First-principles data

1. RuAg₄Cu₅ intermetallic (space group #156): MS-PBEl electronic DOS in a window of about ±0.2 eV centered on the Fermi energy 0.439 states/eV per atom, spin polarisation of the electronic states near the Fermi level 7.09 %, highest spin magnetic moment among all atomic sites 0.687 μ_B
2. NbPdAg intermetallic (space group #107), lattice fixed to that of ZrPdAg: WC (remark: doubtful: the average over energy may be far from the value at the Fermi level itself, and can even change the other way) electronic DOS in a window of about ±0.2 eV centered on the Fermi energy 0.662 states/eV per atom
3. NiAs-type scandium monotelluride (space group #194): LDA electronic DOS in a window of about ±0.2 eV centered on the Fermi energy 0.883 states/eV per atom
4. HfCo₂Ni₂In₃ intermetallic (space group #115): TASK electronic DOS in a window of about ±0.2 eV centered on the Fermi energy 0.225 states/eV per atom, spin polarisation of the electronic states near the Fermi level 2.74 %, highest spin magnetic moment among all atomic sites 1.585 μ_B
5. vanadium diselenide (space group #160): rev-vdW-DF2 electronic DOS in a window of about ±0.2 eV centered on the Fermi energy 0.707 states/eV per atom, spin polarisation of the electronic states near the Fermi level -20.47 %, highest spin magnetic moment among all atomic sites 0.744 μ_B
6. UAl3 (space group Pm-3m): HSEsol (remark: not the ground state) electronic DOS in a window of about ±0.2 eV centered on the Fermi energy 0.392 states/eV per atom, spin polarisation of the electronic states near the Fermi level 8.50 %, highest spin magnetic moment among all atomic sites 2.333 μ_B
7. ZrTa₂Ti₃Sn₃ intermetallic (space group #38): BEEF-vdW electronic DOS in a window of about ±0.2 eV centered on the Fermi energy 0.750 states/eV per atom
8. NbRu₃ intermetallic (space group #139), ε = -3.6% along [001], all other strain components zero: r²SCAN electronic DOS in a window of about ±0.2 eV centered on the Fermi energy 1.000 states/eV per atom, mean carrier speed at the Fermi energy 4.713 10⁵ m/s, E(ε) − E(0) 26.90 meV per atom, tension-positive uniaxial stress -16.09 GPa
9. WRh₂Al intermetallic (space group #123), +2% biaxial strain in (100), no Poisson relaxation: PBEsol electronic DOS in a window of about ±0.2 eV centered on the Fermi energy 0.359 states/eV per atom, mean carrier speed at the Fermi energy 5.465 10⁵ m/s, E(ε) − E(0) 19.59 meV per atom, mean in-plane stress σ∥ (positive = tensile) 11.00 GPa
10. Ti₂Fe₃Al intermetallic (space group #123): r²SCAN (remark: doubtful: the average over energy may be far from the value at the Fermi level itself, and can even change the other way) electronic DOS in a window of about ±0.2 eV centered on the Fermi energy 0.919 states/eV per atom
11. CoPd7 (space group Fm-3m), on the lattice of CoFe7: HSE06 electronic DOS in a window of about ±0.2 eV centered on the Fermi energy 0.410 states/eV per atom, spin polarisation of the electronic states near the Fermi level -59.34 %, GH 109.9 GPa, Young's modulus E in the Hill approximation 299.8 GPa, C11 456.2 GPa, C12 323.8 GPa
12. Fe₂Ni intermetallic (space group #63): PBEsol electronic DOS in a window of about ±0.2 eV centered on the Fermi energy 0.894 states/eV per atom, spin polarisation of the electronic states near the Fermi level -15.02 %, highest spin magnetic moment among all atomic sites 2.444 μ_B, spin-orbit-induced magnetic anisotropy energy (positive for an easy axis) 0.010 meV per atom, MAE density (easy axis if positive) 0.144 MJ/m³, atomic orbital magnetic moment (most magnetic element) 0.047 μ_B
13. TaIr intermetallic (space group #62): LDA electronic DOS in a window of about ±0.2 eV centered on the Fermi energy 0.470 states/eV per atom
14. ordered InP₀.₂As₀.₈ (space group #139): r²SCAN electronic DOS in a window of about ±0.2 eV centered on the Fermi energy 0.499 states/eV per atom
15. titanium aluminum tin carbide (Ti₄AlSnC₂) (space group #187), lattice fixed to that of Ti₄AlGeC₂: LAK electronic DOS in a window of about ±0.2 eV centered on the Fermi energy 0.316 states/eV per atom
16. NbTaCo₃Ir intermetallic (space group #160): PBEsol electronic DOS in a window of about ±0.2 eV centered on the Fermi energy 1.488 states/eV per atom, spin polarisation of the electronic states near the Fermi level -5.74 %, highest spin magnetic moment among all atomic sites 0.201 μ_B
17. vanadium iron aluminum carbide (V₃FeAl₂C₂) (space group #156), -1% isotropic strain within the (0001) plane: SOGGA electronic DOS in a window of about ±0.2 eV centered on the Fermi energy 0.502 states/eV per atom, spin polarisation of the electronic states near the Fermi level -20.11 %, highest spin magnetic moment among all atomic sites 1.507 μ_B
18. Sn (space group Pm-3n): OFR2 (remark: doubtful: the k-mesh, or the interpolation on it, may be too coarse) electronic DOS in a window of about ±0.2 eV centered on the Fermi energy 0.588 states/eV per atom
19. Co₂AgCu₂ intermetallic (space group #107): SCAN+rVV10 electronic DOS in a window of about ±0.2 eV centered on the Fermi energy 0.471 states/eV per atom, spin polarisation of the electronic states near the Fermi level -44.94 %, highest spin magnetic moment among all atomic sites 1.841 μ_B
20. CrMo₄Ni intermetallic (space group #156): BEEF-vdW electronic DOS in a window of about ±0.2 eV centered on the Fermi energy 1.146 states/eV per atom, spin polarisation of the electronic states near the Fermi level -7.56 %, highest spin magnetic moment among all atomic sites 0.640 μ_B
21. ordered Zr₁.₅Ti₀.₅CPb (space group #156): optB88-vdW electronic DOS in a window of about ±0.2 eV centered on the Fermi energy 0.500 states/eV per atom
22. YPt₂Sn intermetallic (space group #194): r2SCAN+rVV10 electronic DOS in a window of about ±0.2 eV centered on the Fermi energy 0.414 states/eV per atom
23. Hf₄InC₂Sb (space group #187), at 7.5 GPa: r2SCAN-L (remark: doubtful: the average over energy may be far from the value at the Fermi level itself, and can even change the other way) electronic DOS in a window of about ±0.2 eV centered on the Fermi energy 0.346 states/eV per atom
24. Hf₃B₂N (space group #164), ε = +2.4% along [0001], all other strain components zero: SCAN+rVV10 electronic DOS in a window of about ±0.2 eV centered on the Fermi energy 0.310 states/eV per atom
25. Ta2PdS6 (space group C2/m), +1.5% biaxial strain in the (001) plane: rev-vdW-DF2 electronic DOS in a window of about ±0.2 eV centered on the Fermi energy 0.106 states/eV per atom
26. MgAu₂Ga intermetallic (space group #194), +1.5% isotropic strain within the (11-20) plane: r²SCAN electronic DOS in a window of about ±0.2 eV centered on the Fermi energy 0.205 states/eV per atom, E(ε) − E(0) 3.400 meV per atom, mean in-plane stress σ∥ (positive = tensile) 2.054 GPa
27. B1 neptunium monotelluride: HSE06 electronic DOS in a window of about ±0.2 eV centered on the Fermi energy 1.646 states/eV per atom, spin polarisation of the electronic states near the Fermi level 80.56 %, highest spin magnetic moment among all atomic sites 3.992 μ_B
28. cubic NbCo₂Sn: HSE06 electronic DOS in a window of about ±0.2 eV centered on the Fermi energy 0.225 states/eV per atom, spin polarisation of the electronic states near the Fermi level 92.68 %, highest spin magnetic moment among all atomic sites 1.594 μ_B
29. chromium iridium cobalt silicide (Cr₄IrCoSi₂) (space group #115): PBEsol (remark: doubtful) electronic DOS in a window of about ±0.2 eV centered on the Fermi energy 0.808 states/eV per atom, spin polarisation of the electronic states near the Fermi level 86.97 %, GH 76.34 GPa, Young's modulus E in the Hill approximation 206.7 GPa, C11 362.6 GPa, C12 151.1 GPa
30. hafnium (space group #229): r2SCAN+SOC electronic DOS in a window of about ±0.2 eV centered on the Fermi energy 1.878 states/eV per atom, mean carrier speed at the Fermi energy 3.771 10⁵ m/s
31. In₂Ga₂N₃As (space group #156), +1.6% axial strain in the [0001] direction: r²SCAN electronic DOS in a window of about ±0.2 eV centered on the Fermi energy 0.083 states/eV per atom, E(ε) − E(0) 2.471 meV per atom, tension-positive uniaxial stress 2.940 GPa
32. Au₂CuSn₄ intermetallic (space group #12), at 2 GPa: GAM electronic DOS in a window of about ±0.2 eV centered on the Fermi energy 0.331 states/eV per atom